DFT results

At the r²SCAN with HSE06 band edges level, Be on the Al site (Be_Al) in GaAl3P4 [P-43m] (an ordered alloy) (remark: this method missed its lab check) shows an upper limit of the stable charge-state range of 0.00 e and a lowest value of q among the stable charge states of -1 e.
According to DFT-HSE06, interstitial Na in InAl3As4 [P-43m] (an ordered alloy) (remark: a lower state may be missing; this method missed its lab check) has an upper limit of the stable charge-state range of 1 e and a lowest value of q among the stable charge states of 0.00 e.